Calculated properties

We ran r2SCAN on Re at the (10-11)[1-210] symmetric tilt grain boundary in hcp Ru (one solute atom per 0.66 nm²) (remark: this method missed its lab check) and found that its segregation energy at the preferred site with respect to the substitutional position in bulk Ru (negative = exothermic) is -0.07 eV.